DFT results

We ran r2SCAN+rVV10 on a neutral O atom on C's site in H-covered 3C-SiC(001)(2×1) (lateral cell area of 1.52 nm²) (remark: includes a rearrangement of the surface) and found that its ⟨d(O–host)⟩ for O in atomic layer 2 is 1.80 Å, its mean O–host bond length in the fourth atomic layer (between the dimer rows) is 1.88 Å, its average O–host bond length, fourth atomic layer, beneath a dimer row is 1.86 Å, its d$_{avg}$ of the O–host bonds with O in atomic layer 6 is 1.88 Å and its mean length of the O atom's bonds to the host (in the eighth atomic layer) is 1.88 Å. When a neutral O atom on As's site in bare c(4×4)β-reconstructed GaAs(001) surface (lateral cell area of 1.28 nm²) is calculated with r2SCAN+rVV10, the mean length of the O atom's bonds to the host (in the eighth atomic layer) is 1.99 Å.